DFT results

intermetallic Mn6Ga5Al(010) in #65, t_film = 17.1 Å by PBEsol (remark: doubtful) → DOS spin polarization near EF -11.59 %
yttrium hafnium phosphide (Y2HfP3) in #164, neutral interstitial helium (He_i), 24-atom cell, μi = μi(pure element) by OFR2 (remark: doubtful: it includes the strain energy of another functional's geometry) → E_form 2.17 eV
iron aluminum oxide (FeAlO4) in #109 by HSEsol (remark: not the ground state) → maximum spin magnetic moment on a single atom 2.526 Bohr magnetons
zirconium iridium boride (Zr2Ir6B) in #225 by PBEsol → formation energy per atom -0.82 eV per atom
intermetallic Fe4Co(010) in #69, t_film = 7.9 Å by r²SCAN → mean NN distance 2.429 Å, height difference between the highest and lowest nuclei in the film 6.083 Å, shortest interatomic distance d_min 2.370 Å
Fe4PtPd3 in Pmma, neutral Fe vacancy (site 2 of 2), 32-atom cell, from the pure elements by PBEsol → E_form 1.51 eV
intermetallic NbW4Mo(11-20) in #156, t_film = 6.7 Å by r²SCAN → specific surface energy 3.37 J/m²
magnesium cadmium zinc oxide (MgCd2Zn3O6) in #6, copper on the cadmium site (Cu_Cd) (site 1 of 2), 1 of 4 replaced by r²SCAN → substitution energy 1.30 eV
Ti2HfCN2 in P-3m1 by r2SCAN+SOC → N(E) within ~0.4 eV of EF 0.329 states/eV per atom
intermetallic SrZrPt2 in #123 by PET-MAD-S 1.6 (machine-learned potential) → volume 21.8 A^3/atom
rubidium ruthenium iodide (Rb2RuI6) in #225, (111) face, t_film = 12.7 Å by HISS → computed bandgap 1.65 eV
Rh3Ga in Pm-3m, (111) surface, 10.9 Å film by OFR2 → E_vac − EF 4.86 eV
HgRhF6 in R-3 by AM05 → maximum spin magnetic moment on a single atom 0.625 Bohr magnetons
tolbachite (CuCl2), two-dimensional crystal, layer count 1 by rev-vdW-DF2 → IP 6.71 eV
Cu3Au-type TiIr3, indium on the iridium site (In_Ir), 1 of 24 replaced by r2SCAN+rVV10 (remark: doubtful: it includes the strain energy of another functional's geometry) → substitution energy 0.74 eV
triclinic CaGe2O5, tungsten on the calcium site (W_Ca), 1 of 4 replaced by r2SCAN+D3(BJ) → substitution energy 8.96 eV
Y3PtAuAgIn3 in #143 by LDA → N(E) within ~0.4 eV of EF 0.439 states/eV per atom
Te3Se4 in C2/m, neutral Te vacancy (site 2 of 2), 35-atom cell by rVV10 → N(E) within ~0.4 eV of EF 0.364 states/eV per atom
infinite-layer SrCuO2 in #123, silicon on the copper site (Si_Cu), 1 of 8 replaced by r2SCAN+SOC → N(E) within ~0.4 eV of EF 0.245 states/eV per atom
Hf2TaS4Se2 in #12, two-dimensional crystal, layer count 1 by PET-OMAD-S (machine-learned potential) (remark: doubtful: it includes the strain energy of another functional's geometry) → formation energy per atom -1.29 eV per atom
NiTi2O5 in Cmcm, (001) surface, 4.9 Å film by r²SCAN → IP 5.14 eV
Ir2AuSi2 in I4/mmm, (101) surface, 3.5 Å film by HSE06 (remark: doubtful) → N(E) within ~0.2 eV of EF 0.261 states/eV per atom
γ-Na2MoO4, niobium on the molybdenum site (Nb_Mo), 1 of 4 replaced by DSH → computed widest band gap in the vicinity of the Fermi level 4.512 eV, computed highest occupied to lowest unoccupied eigenvalue gap 2.229 eV, total magnetization of the cell 1 Bohr magnetons, maximum spin magnetic moment on a single atom 0.317 Bohr magnetons [experiment: undoped Na2MoO4 (Fd-3m): optical gap 4.57 eV (absorption edge from [F(R)hv]^2 plot, UV-Vis diffuse reflectance)]
intermetallic Au3Ag4In2(001) in #12, t_film = 8.2 Å by PBEsol → E_vac − EF 4.68 eV
V3Rh5 in Amm2 by PBEsol → volume 13.2 A^3/atom
K2BeGeCl6 in #146 by DD-r2SCANH → computed bandgap 6.76 eV
intermetallic RuPt4Pd3(100) in #139, t_film = 3.9 Å by PBEsol → specific surface energy 2.26 J/m²
intermetallic Nb6RuIn in #200 by HSE06 → N(E) within ~0.4 eV of EF 0.567 states/eV per atom
magnesium palladium gold phosphide (Mg4Pd9AuP4) in #8, small pair separation by HSEsol (remark: doubtful: it includes the strain energy of another functional's geometry) → energy change ΔE on forming the pair from isolated defects 0.785 eV
intermetallic MgRhCuSn(110) in #216, t_film = 8.9 Å by r²SCAN → E_vac − EF 4.08 eV
gold indium tin antimonide (Au4In3Sn3Sb2) in #8 by PBEsol → cell length a 8.132 Å, unit-cell parameter b 4.695 Å, c-axis lattice parameter 15.65 Å
Ti2Sn3S4Se6 in #1, aluminum on the tin site (Al_Sn) (next to 2 S and 4 Se), 1 of 6 replaced by rVV10 → cell length a 3.698 Å, unit-cell parameter b 8.860 Å, c-axis lattice parameter 11.40 Å, mean dopant-site bond length (CN = 6) 2.574 Å, change in average atomic volume -2.656 %